First-principles data

DFT-r2SCAN run on H interstitial in an amorphous Al₂O₃ stack sandwiched between TiN(001) electrodes, with 5.2 more O atoms per nm², 2.5 angstrom from the electrode's outer atomic plane at interface no. 1, 8.6×10¹³ per square centimetre (remark: one site in one model; not checked against measurements) finished: defect formation energy at the electrode Fermi level, referenced to H₂ molecules = -0.16 eV
LAK run on N on O's site in a stack of monoclinic HfO2(001) between Ti3AlC(001) electrodes, 1.7 Å from the electrode's outer plane at interface 1, at a site bonded to 2 Hf + 1 Ti, 7.5×10¹³ per cm² (remark: one site in one model; the defect moves or rebonds away from this site; not checked against measurements) finished: E_f at the electrode's EF (N₂ and O₂ molecule references) = 2.45 eV
DFT-PBEsol run on extra O atom at an interstitial site in an W(110)/a-HfO₂/W(110) sandwich, 2.2 angstrom from the electrode's outer atomic plane at interface no. 2, 8.8×10¹³ per square centimetre (remark: one site in one model; includes another atom's leaving its site; includes a wider rearrangement of the stack; not checked against measurements) finished: defect formation energy at the electrode Fermi level, referenced to O₂ molecules = -4.69 eV
DFT-HSE06 run on interstitial O in a stack of monoclinic HfO2(010) between Mo(110) electrodes with 5.6 more O per nm², in monoclinic HfO₂, 3.8 Å from the outermost electrode plane at interface 1, 9.4×10¹³ cm⁻² (remark: one site in one model; the defect moves or rebonds away from this site; only one void was searched; not checked against measurements) finished: defect formation energy at the electrode Fermi level, referenced to O₂ molecules = -3.70 eV
DFT-HSE06 run on N-for-O substitution in the TiN(001)/a-HfO₂/TiN(001) stack, in amorphous HfO₂, 8.6 Å from the outermost electrode layer at interface 1, site with 3 Hf nearest neighbours, areal density 8.6×10¹³ cm⁻² (remark: one site in one model; not checked against measurements) finished: E_f at the electrode's EF (N₂ and O₂ molecule references) = 3.10 eV
DFT-r2SCAN run on oxygen vacancy in TiN(001)/monoclinic ZrO₂(010)/TiN(001) capacitor stack with 5.5 nm⁻² of additional oxygen, in monoclinic ZrO₂, 4.2 Å from the outermost electrode layer at interface 2, site with 3 Zr nearest neighbours, areal density 9.2×10¹³ cm⁻² (remark: one site in one model; not checked against measurements) finished: defect formation energy at the electrode Fermi level, referenced to O₂ molecules = 4.57 eV, ΔE for O scavenging from this site into an inner N site of the electrode, displaced N towards or into the interface (negative if favourable) = 3.71 eV, energy to transfer this site's O onto an already vacant N site of the electrode (negative if energetically favourable) = -0.28 eV, O transfer energy from this site to the nearer interface (negative = favourable) = 2.71 eV
DFT-r2SCAN run on O vacancy in a stack of amorphous SiO₂ sandwiched between Ru(0001) electrodes, with an excess of 1.1 O per nm², 1.8 Å from the outermost atomic plane of the electrode at interface 2, coordinated by 2 Ru and 1 Si, 10.5×10¹³ cm⁻² (remark: one site in one model; not checked against measurements) finished: defect formation energy at the electrode Fermi level, referenced to O₂ molecules = 4.31 eV, ΔE_scav for O from this site to an interstitial position in the bulk-like part of the electrode (< 0 favourable) = 5.25 eV, O transfer energy from this site to the nearer interface (negative = favourable) = 1.29 eV
DFT-PBEsol run on N on O's site in a stack of amorphous HfO2 and amorphous SiO2 between TiN(001) electrodes with 1.7 more O per nm², interface 2 (with the amorphous SiO₂), 2.1 Å from the electrode's outermost plane, site with 1 Si + 1 Ti neighbours, 8.6×10¹³ per cm² (remark: one site in one model; not checked against measurements) finished: E_f at the electrode's EF (N₂ and O₂ molecule references) = 3.83 eV
DFT-r2SCAN run on N_O in orthorhombic Hf₀.₅Zr₀.₅O₂ between TiN(111) electrodes with 5.6 extra O per nm², in Hf₀.₅Zr₀.₅O₂ (orthorhombic), d = 4.0 Å from the outer electrode plane at interface 1, bonded neighbors 2 Hf + 1 Zr, 6.3x10^13 cm^-2 (remark: one site in one model; not checked against measurements) finished: E_f at the electrode's EF (N₂ and O₂ molecule references) = 2.54 eV
LAK run on interstitial H in a stack of amorphous Al₂O₃ sandwiched between Mo(110) electrodes, with an excess of 6.2 O per nm², 1.1 angstrom from the electrode's outer atomic plane at interface no. 1, 8.9×10¹³ per square centimetre (remark: one site in one model; not checked against measurements) finished: defect formation energy at the electrode Fermi level, referenced to H₂ molecules = -0.54 eV
LAK run on H replacing O in amorphous HfO₂ between ruthenium (0001) electrodes, 1.0 Å from the outermost atomic plane of the electrode at interface 1, coordinated by 3 Hf and 1 Ru, 10.5×10¹³ cm⁻² (remark: one site in one model; the defect moves or rebonds away from this site; not checked against measurements) finished: E_f at the electrode's EF (H₂ and O₂ molecule references) = 3.44 eV
DFT-HSE06 run on Si-for-Hf substitution in the TaN(001)/a-HfO₂/TaN(001) stack, 2.4 Å from the outermost atomic plane of the electrode at interface 1, coordinated by 1 N and 6 O, 8.0×10¹³ cm⁻² (remark: one site in one model; includes a wider rearrangement of the stack; a hybrid's energy for a metal is a doubtful reference; not checked against measurements) finished: energy of formation with respect to silicon and hexagonal close-packed hafnium, evaluated at the electrode Fermi level = 2.85 eV
DFT-PBEsol run on interstitial H in a stack of monoclinic HfO₂(001) sandwiched between TaC(001) electrodes, 1.9 angstrom from the electrode's outer atomic plane at interface no. 1, 7.5×10¹³ per square centimetre (remark: one site in one model; not checked against measurements) finished: defect formation energy at the electrode Fermi level, referenced to H₂ molecules = -0.16 eV
DFT-PBEsol run on oxygen vacancy in TaN(001)/a-Al₂O₃/TaN(001) stack (+4.8 O/nm²), 2.0 Å from the outermost atomic plane of the electrode at interface 2, coordinated by 1 Al and 1 Ta, 8.0×10¹³ cm⁻² (remark: one site in one model; only metastable here; includes a wider rearrangement of the stack; not checked against measurements) finished: defect formation energy at the electrode Fermi level, referenced to O₂ molecules = 5.66 eV, ΔE_scav for O from this site to an interstitial position in the bulk-like part of the electrode (< 0 favourable) = 5.41 eV, O transfer energy from this site to the nearer interface (negative = favourable) = 2.56 eV
LAK run on N_i defect in a W(001)–orthorhombic Hf₀.₅Zr₀.₅O₂–W(001) heterostructure, 1.5 angstrom from the electrode's outer atomic plane at interface no. 1, 7.5×10¹³ per square centimetre (remark: one site in one model; not checked against measurements) finished: defect formation energy at the electrode Fermi level, referenced to N₂ molecules = -2.36 eV
DFT-PBEsol run on extra F atom at an interstitial site in an Pt(111)/a-HfO₂/Pt(111) sandwich, 1.9 angstrom from the electrode's outer atomic plane at interface no. 1, 9.9×10¹³ per square centimetre (remark: one site in one model; only metastable here; not checked against measurements) finished: defect formation energy at the electrode Fermi level, referenced to F₂ molecules = -2.34 eV